Simulation summary

At the RPBE on r2SCAN geometries level, solute W atoms in hexagonal Pd2Si (P-62m) (rich limits set by the pure elements or spontaneous vacancies, ignoring other compounds) (remark: the same calculation in r2SCAN missed its lab check) shows an equilibrium activation energy for diffusion by the Pd vacancy mechanism, relative to its most stable site (Pd-rich limit) of 3.61 eV and an equilibrium activation energy for diffusion by the Pd vacancy mechanism, relative to its most stable site (Si-rich limit) of 1.74 eV.